{"formula": "Ca2Fe2Ni15", "sg": "R-3m", "case": "(11-23) surface", "xc": "DFT (r2SCAN)", "surface energy γ [J/m2]": 1.88}
{"formula": "(01-12)-oriented Rb3SnBr6 surface", "sg": "R-3, rhombohedral", "xc": "DFT (r2SCAN)", "surface energy γ [J/m2]": 0.10}
{"formula": "La2Sn5", "sg": "Cmmm", "case": "(131) surface", "xc": "DFT (r2SCAN)", "surface energy γ [J/m2]": 0.69}
{"formula": "(1 0 0)-oriented yavapaiite-type BaGe(PO4)2 surface", "sg": "C2/m, monoclinic", "xc": "DFT (r2SCAN)", "surface energy γ [J/m2]": 0.91}
{"formula": "(1 0 1)-oriented LiCu2SbS4 surface", "sg": "I-42m, tetragonal", "xc": "DFT (r2SCAN)", "surface energy γ [J/m2]": 0.41}
{"formula": "(2 1 0)-oriented KCdAsO4 surface", "sg": "Pnma, orthorhombic", "xc": "DFT (r2SCAN)", "surface energy γ [J/m2]": 0.62}
{"formula": "(1 -1 1)-oriented Al7VSi8O28 surface", "sg": "P1, triclinic", "xc": "DFT (r2SCAN)", "surface energy γ [J/m2]": 1.11}
{"formula": "(1 0 0)-oriented TiFeCo4Si2 surface", "sg": "P4/mmm, tetragonal", "xc": "DFT (r2SCAN)", "surface energy γ [J/m2]": 2.37}
{"formula": "Ti3Pt", "sg": "Pm-3n", "case": "(221) surface", "xc": "DFT (r2SCAN)", "surface energy γ [J/m2]": 2.27}
{"formula": "(1 0 1)-oriented CdZnSi2As4 surface", "sg": "I-4, tetragonal", "xc": "r2SCAN+rVV10", "surface energy γ [J/m2]": 0.86}
{"formula": "AgAuZn2", "sg": "Fm-3m", "case": "(111) surface", "xc": "DFT (r2SCAN)", "surface energy γ [J/m2]": 1.04}
{"formula": "(1 0 0)-oriented Al2SeS2 surface", "sg": "I4_1md, tetragonal", "xc": "DFT (r2SCAN)", "surface energy γ [J/m2]": 0.63}
{"formula": "BaSrTi2O6", "sg": "I4mm", "case": "(110) surface", "xc": "DFT (r2SCAN)", "surface energy γ [J/m2]": 1.16}
{"formula": "(1 1 0)-oriented enargite Cu3AsS4 surface", "xc": "DFT (r2SCAN)", "surface energy γ [J/m2]": 0.26}
{"formula": "(0 0 1)-oriented SrCaMg(BO3)2 surface", "sg": "Cm, monoclinic", "xc": "DFT (r2SCAN)", "surface energy γ [J/m2]": 0.65}
{"formula": "MgHgSn2P4", "sg": "I-4", "case": "(114) surface", "xc": "r2SCAN+rVV10", "surface energy γ [J/m2]": 0.88}
{"formula": "La6Ge3N2", "sg": "I4/mmm", "case": "(101) surface", "xc": "DFT (r2SCAN)", "surface energy γ [J/m2]": 0.75}
{"formula": "(10-11)-oriented InGeTe2 surface", "sg": "R-3m, rhombohedral", "xc": "DFT (r2SCAN)", "surface energy γ [J/m2]": 0.24}
{"formula": "(1 1 0)-oriented Bi11CrF36 surface", "sg": "C2, monoclinic", "xc": "DFT-PBEsol", "surface energy γ [J/m2]": 0.34}
{"formula": "(10-11)-oriented InHf3N2 surface", "sg": "P6_3/mmc, hexagonal", "xc": "DFT (r2SCAN)", "surface energy γ [J/m2]": 1.75}
{"formula": "(1 1 1)-oriented Co3Pb5Si surface", "sg": "C2/m, monoclinic", "xc": "DFT (r2SCAN)", "surface energy γ [J/m2]": 0.65}
{"formula": "(0 0 1)-oriented NiIr14 surface", "sg": "P4_2/mnm, tetragonal", "case": "spin-restricted", "xc": "DFT (r2SCAN)", "surface energy γ [J/m2]": 1.56}
{"formula": "(2 0 1)-oriented LaNiGeH surface", "sg": "P4/nmm, tetragonal", "case": "spin-restricted", "xc": "DFT (r2SCAN)", "surface energy γ [J/m2]": 1.15}
{"formula": "SmFe4Al8", "sg": "I4/mmm", "case": "(111) surface", "xc": "DFT (r2SCAN)", "surface energy γ [J/m2]": 1.75}
{"formula": "(1 0 1)-oriented NaCN2H surface", "sg": "Pbcm, orthorhombic", "xc": "DFT (r2SCAN)", "surface energy γ [J/m2]": 0.27}
{"formula": "V3CP", "sg": "Cmcm", "case": "(130) surface", "xc": "DFT (r2SCAN)", "surface energy γ [J/m2]": 1.51}
{"formula": "(10-11)-oriented Hf2ZrFe9 surface", "sg": "R-3m, rhombohedral", "xc": "DFT (r2SCAN)", "surface energy γ [J/m2]": 2.52}
{"formula": "K2NiF4-type Ca2GeO4", "sg": "I4/mmm", "case": "(101) surface", "xc": "r2SCAN+rVV10", "surface energy γ [J/m2]": 1.46}
{"formula": "(10-11)-oriented Tl3Te2 surface", "sg": "P-3m1, trigonal", "xc": "DFT (r2SCAN)", "surface energy γ [J/m2]": 0.13}
{"formula": "(1 2 0)-oriented Yb4Ni2C5 surface", "sg": "Pmm2, orthorhombic", "xc": "DFT (r2SCAN)", "surface energy γ [J/m2]": 1.53}
{"formula": "(1 1 6)-oriented YRhGa3Ge surface", "sg": "I4mm, tetragonal", "xc": "DFT (r2SCAN)", "surface energy γ [J/m2]": 1.11}
{"formula": "(2 0 1)-oriented SrB4 surface", "sg": "P4/mbm, tetragonal", "xc": "r2SCAN+rVV10", "surface energy γ [J/m2]": 1.85}